First-principles data

formula; case; theory; remark; result
α-quartz SiO2(0001) with 9.7 geminal silanols per nm²; "C atom (in C12H33HfN4; bonded to 3 H and N; 2.3 Å above the adsorbate-free surface's top heavy atom; one of 2 alike) of reacted Hf(NEtMe)4 (turned into C12H33HfN4 (with H from the slab, on O)), coverage 0.70 per nm²"; r2SCAN on r2SCAN+rVV10 geometries; other products may be lower; "ground-state partial charge on C from Bader analysis 0.34 e; Bader charge of C with the core hole (hole charge included) -0.75 e; number of electrons gained by the adsorbate on core-hole formation from Bader analysis, which overestimates the charge transfer 0.07; initial-state C 1s CLS range over like atoms (max − min) 0.27 eV"
Mo(110), with half a layer of O in threefold hollows (2×1); "C atom (in C2H6N; bonded to 3 H and N; one of 2 alike) of reacted HfCp(NMe2)3 (split into C9H17HfN2 (on Mo and O) and C2H6N (on Mo)), coverage 0.89 per nm²"; r2SCAN on r2SCAN+rVV10 geometries; other products may be lower; "ground-state partial charge on C from Bader analysis 0.28 e; Bader charge of C with the core hole (hole charge included) -0.78 e; number of electrons gained by the adsorbate on core-hole formation from Bader analysis, which overestimates the charge transfer 0.52; initial-state C 1s CLS range over like atoms (max − min) 0.19 eV"
1 ML H(fcc)/Ru(0001); "C atom (in C3H7O; bonded to 3 H and C; one of 2 alike) of reacted acetone (turned into C3H7O (with H from the slab, on Ru)), surface coverage 0.99 nm⁻²"; r2SCAN on r2SCAN+rVV10 geometries; "other products may be lower; the hole is probably overscreened in this small cell"; "Bader charge of C with the core hole (hole charge included) -1.13 e; number of electrons gained by the adsorbate on core-hole formation from Bader analysis, which overestimates the charge transfer 0.32"
fluorinated m-HfO2(-111) at a coverage of 18.3 F atoms nm⁻²; C atom (bonded to 3 H and C) of intact adsorbed EtOH, surface coverage 0.76 nm⁻²; r2SCAN on r2SCAN+rVV10 geometries; "the surface is metastable, as it has a lower form; a bond of the surface opens"; "ground-state partial charge on C from Bader analysis 0.01 e; Bader charge of C with the core hole (hole charge included) -1.13 e; number of electrons gained by the adsorbate on core-hole formation from Bader analysis, which overestimates the charge transfer 0.08"
Si(100)(2×1) with 0.5 ML OH and 0.5 ML H paired on each dimer, with OH confined to one side of the row; "C atom (in C12H33HfN4; bonded to 2 H, N and C; C-N 1.45 Å, C-C 1.53 Å; one of 3 alike) of reacted Hf(NEtMe)4 (turned into C12H33HfN4 (with H from the slab, on O)), surface coverage 0.42 nm⁻²"; r2SCAN on r2SCAN+rVV10 geometries; other products may be lower; "ground-state partial charge on C from Bader analysis 0.42 e; Bader charge of C with the core hole (hole charge included) -0.70 e; number of electrons gained by the adsorbate on core-hole formation from Bader analysis, which overestimates the charge transfer 0.11; initial-state C 1s CLS range over like atoms (max − min) 0.21 eV"